Simulation summary

Crystal & Space group & System & experiment & Method & Remark & Result \\
\hline
rhombohedral SrCa & R$\bar{3}$m & at the lattice parameters of BaCa & - & SOGGA11 & - & basal-plane ρλ 15.10 10⁻¹⁶ Ω m²; ρλ product along [001] 15.63 10⁻¹⁶ Ω m² \\
tetragonal OsO$_4$ & I$\bar{4}$2m & under 2 GPa pressure & - & DD-r2SCANH & - & computed bandgap 5.98 eV \\
BaN2 & I4/mmm & on the lattice of SrN2 & - & PBEsol & doubtful: two programs disagree under PBEsol & mean Fermi velocity ⟨v$_F$⟩ 6.403 10⁵ m/s \\
orthorhombic Zr$_2$Hf$_3$TiO$_2$ & Imm2 & - & - & r2SCAN & - & average nearest-neighbor distance around Hf (CN = 2) 2.188 Å \\
rhombohedral BeCd$_3$S$_2$Se$_2$ & R3m & under biaxial strain of +1% in the (10$\bar{1}$0) plane & - & PBEsol & - & computed bandgap 0.71 eV \\
tetragonal WTa$_2$Al & P4$_2$/mmc & - & - & r2SCAN-L & - & volume 16.7 A^3/atom \\
triclinic AlSeCl & P$\bar{1}$ & - & - & rVV10 & - & highest phonon frequency at q = 0 for the cell used in the calculation 525.1 1/cm \\
orthorhombic PtNO$_2$F$_6$ & Cmmm & under 1 GPa pressure & - & r2SCAN & - & density of states N(E) averaged over approximately E$_F$ ± 0.2 eV 0.519 states/eV per atom; spin polarization near E$_F$ -93.67 %; maximum atom-resolved spin moment 0.421 Bohr magnetons \\
trigonal Al$_3$P$_2$As & P3m1 & under biaxial strain of +1.5% in the (0001) plane & - & GFN1-xTB (tight binding) & - & strain energy E$_s$ 4.218 meV atom⁻¹; half-trace of the in-plane stress tensor (compression negative) 2.038 GPa \\
trigonal NiPd$_3$In$_2$ & P$\bar{3}$m1 & - & - & HSE06 & - & volume 15.9 A^3/atom \\
La2PdSi3 & Pmm2 & +3% biaxial strain in the (001) plane & - & PET-MAD-S 1.6 (machine-learned potential) & - & strain energy E$_s$ 13.72 meV atom⁻¹; half-trace of the in-plane stress tensor (compression negative) 3.235 GPa \\
orthorhombic Rh$_3$AsP & I2$_1$2$_1$2$_1$ & under biaxial strain of +1.6% in the (100) plane & - & BEEF-vdW & - & volume 15.3 A^3/atom \\
kesterite Cu$_2$ZnSnSe$_4$ & - & - & formation enthalpy = -391.91 kJ/mol (298 K, calorimetry from elements) & TM & doubtful: it includes the strain energy of another functional's geometry & formation enthalpy -0.31 eV atom⁻¹ \\
tetragonal Ni$_4$BC & P4/mmm & at the lattice parameters of Ag$_4$BC & - & r2SCAN & without LO-TO splitting & top zone-centre optical mode 182 1/cm \\
α-Ti & P63/mmc & +1% uniaxial strain along [11-20] & - & AM05 & without LO-TO splitting & top zone-centre optical mode 196 1/cm \\
hexagonal ZnCo$_3$Ge$_2$ & P6/mmm & - & - & HSE06 & doubtful: it includes the strain energy of another functional's geometry & formation enthalpy -0.03 eV atom⁻¹ \\
tetragonal B$_4$P$_2$AsSb & P$\bar{4}$m2 & - & - & PBEsol & - & polycrystalline transverse sound velocity 5.197 km s⁻¹; elastic Debye temperature θ$_D$ 714.4 K \\
A15 Ta$_3$Au & - & +1% equibiaxial strain in (001), other strain components zero & unstrained Ta3Au (A15, Pm-3n): band gap = 0 eV (a metal, no gap) & PBEsol & - & computed bandgap 0.00 eV \\
monoclinic Cs$_2$Rb$_2$Au$_2$HCl & P2/m & - & - & HISS & - & longitudinal wave velocity of the polycrystalline aggregate 2.003 km s⁻¹; polycrystalline transverse sound velocity 1.118 km s⁻¹; elastic Debye temperature θ$_D$ 107.4 K \\
trigonal Be$_2$CdZnS$_4$ & P3m1 & - & - & PBEsol & - & volume 17.8 A^3/atom \\
BaRa3Pd2O6 & C2 & - & - & HSE06 & - & formation enthalpy -1.92 eV atom⁻¹ \\
orthorhombic In$_4$NP$_2$As & Pmm2 & - & - & PBEsol & - & bulk elastic modulus 73 GPa \\
monoclinic MgHg$_2$Se$_3$ & Cm & - & - & HSE06 & - & computed bandgap 0.96 eV \\
rhombohedral Al$_2$AsSb & R3m & - & - & LDA & - & volume 25.6 A^3/atom \\